Simulation summary

crystal  symmetry  theory  formation energy [eV per atom]
TiPdGe  #189  DFT-r2SCAN  -0.71